First-principles data

InAl3As4 in P-43m, Rh_In, ordered phase of the alloy / DD-RSH-CAM / d_min(Rh–As), q = -1 2.48 Å / rhodium displacement from the lattice site in the -1 charge state 0.00 Å / d_min(Rh–As), q = -2 2.45 Å / rhodium displacement from the lattice site in the -2 charge state 0.21 Å